DFT results

| formula | system | theory | remark | result |
|---|---|---|---|---|
| electron-impact dissociative attachment of GaCl(NH2)2 gas forming Ga(NH2)2 and Cl⁻ | - | B2GP-PLYP-D3(BJ)//ωB97X-D3(BJ) | not checked against measurements | thermochemical onset at 0 K 1.04 eV |
| gas-phase reaction Al(N(CH3)2)2(acac) → Al(N(CH3)2)(acac) + N(CH3)2 | acac: acetylacetonate | r2SCAN+rVV10//PBE0-D3(BJ) | not checked against measurements | molar enthalpy of reaction at 298 K 339.5 kJ/mol |